1. amorphous Al2O3 surface with 7.2 OH nm⁻², etch step *Al + *OH + HF(g) + HF(g) → *Al-F + HF(g) + H2O(g) (HF turning OH into H2O, with a second HF as the proton's relay), 1.11 nm² cell: r2SCAN+rVV10 (remark: one patch of a glass that a learned potential made; the surface is metastable, as it has a lower form) QTAIM charge of the reacting Al atom in the transition state 2.60 e, QTAIM charge of the reacting O atom in the transition state -1.38 e
2. α-cristobalite SiO2(101) with 4.9 single silanols per nm², reaction O-H* + AlMe2(OiPr) → O-AlMe2* + iPrOH (first ligand exchange), 1.63 nm² cell: r2SCAN+rVV10 (remark: charges from the smooth valence density) Bader atomic charge on the reacting Al centre at the saddle point 2.35 e